First-principles data

| formula | space group | system | functional | calculated widest DOS gap near the Fermi level EF [eV] | calculated energy gap between occupied and unoccupied states [eV] |
|---|---|---|---|---|---|
| GeBi3SbTe7 | #156 | - | rVV10 | 0.329 | 0.329 |
| yttrium oxyselenide (Y2O2Se) | #164 | neutral vacant O site, 30-atom supercell | HSEsol | 1.482 | 1.364 |
| cubic K2Sn2O3 | - | - | HSE06@PBE | 1.746 | 1.746 |
| ordered Bi2PTe2.5Se0.5 | #156 | neutral vacant Bi site (site 2 of 4), 36-atom supercell | PW91 | 0.253 | 0.000 |